- SrCa3Ir2Ag2N2 (Pmna): HSE06 hybrid DFT (remark: doubtful: it includes the strain energy of another functional's geometry) formation energy from the elements -0.5 eV/atom
- RuCo2IrSi4 (Pmmm, #47), under 10 GPa: r2SCAN meta-GGA density of states within about 0.2 eV of the Fermi energy 0.355 states/eV per atom
- SnSi4O9 (C2, #5), under 3 GPa: r²SCAN0 computed band gap 5.3 eV
- C6H8Al2O4 (P-1, #2): rVV10 distance from hydrogen to the furthest atom in its first coordination sphere 1.097 Å
- Ge5Si2 (R3m, #160), under 1.5 GPa: GGA-PBEsol harmonic average of the effective mass of holes over crystal directions 0.089 m0
- SnNi2Sb (P-6m2, #187), +0.75% isotropic strain within the (11-20) plane: MS1 cell volume per atom 17 Å³/atom
- AlGa6PSb6 (Imm2, #44): HSE06 hybrid DFT formation energy from the elements -0.3 eV/atom
- Ti3ZrBi2P2 (P-3m1), P3m1 order with 4% unlike pairs: GGA-PBEsol bulk modulus 115 GPa
- RbAgSiBr6 (P312): SevenNet-0+D3(BJ) (machine-learned potential) cell volume per atom 33 Å³/atom
- Ga2Pd3 (P-3m1, #164), same cell size and shape as Au3Ga2: GGA-PBEsol density of states within about 0.2 eV of the Fermi energy 0.574 states/eV per atom
- aluminum tetraoxycarbide (Al4CO4) (Cmc2_1, #36), +2% biaxial strain parallel to (001), zero out-of-plane strain: r2SCAN meta-GGA (remark: doubtful: two programs disagree under PBEsol) ΔE vs. the undeformed cell 9.782 meV/atom
- PuNaKCl6 (Cm, #8): r2SCAN meta-GGA (remark: doubtful) conduction-band effective mass 4.21 m0